formula; symmetry; system; method; result
Ru2Ag; R32; -; DFT-PBEsol; "DOS near E_F (about ±0.2 eV) 1.450 states/eV per atom; polarization-averaged intraband plasma energy 2.868 eV; ab-plane unscreened plasma frequency 2.968 eV; free-carrier plasma energy in the c direction 2.656 eV; product of resistivity and electron mean free path, averaged over directions 12.74 10⁻¹⁶ Ω m²; basal-plane resistivity scaling figure of merit (ρ_0λ) 12.43 10⁻¹⁶ Ω m²"
hcp Lu; -; (11-20) in-plane biaxial strain of +3%; BLYP; "DOS near E_F (about ±0.2 eV) 1.909 states/eV per atom; mean carrier speed at the Fermi energy 2.629 10⁵ m/s; strain energy per atom 15.11 meV per atom; mean in-plane stress σ_∥ (positive = tensile) 2.577 GPa"
orthorhombic NbTaSi; Fmmm; -; HISS; DOS near E_F (about ±0.2 eV) 0.373 states/eV per atom
orthorhombic CoIrW₂; Pmmm; -; DFT-r2SCAN; "DOS near E_F (about ±0.2 eV) 0.511 states/eV per atom; mean carrier speed at the Fermi energy 5.173 10⁵ m/s; polarization-averaged intraband plasma energy 6.125 eV; product of resistivity and electron mean free path, averaged over directions 9.060 10⁻¹⁶ Ω m²"